First-principles data

Ba2AlTaO6 (barium aluminum tantalum oxide) (P4/mmm, #123) by DFT-PBEsol => theoretical widest gap near the Fermi level 0.925 eV, theoretical gap between filled and empty levels 0.925 eV